Within PBEsol ΔSCF on r2SCAN+rVV10 geometries, a surface Ni atom (bonded to 9 Ni, and to C of the adsorbate; 0.1 Å above the adsorbate-free surface's top heavy atom) beside the adsorbed product of the step ZnEt2 → ZnEt* + Et* on bare Ni(111) (coverage 1.20 per nm²) (remark: its lab check passed, but had no case like this; the product may have lower forms; about the mean of a spin-split line) is found to have a Ni 2p3/2 relative binding energy (substrate line set to zero) of -0.07 eV.

Within PBEsol ΔSCF on r2SCAN+rVV10 geometries, a surface Ni atom (bonded to H and 4 Si, and to Si of the adsorbate; 0.2 Å above the adsorbate-free surface's top heavy atom) beside intact adsorbed SiH3(NMe2) on pristine NiSi(010) in the Pnma setting with b as the smallest lattice parameter (at a coverage of 0.89/nm²) (remark: its lab check passed, but had no case like this; the thin slab distorts; the surface is metastable, as it has a lower form) is found to have a Ni 2p3/2 relative binding energy (substrate line set to zero) of 0.01 eV.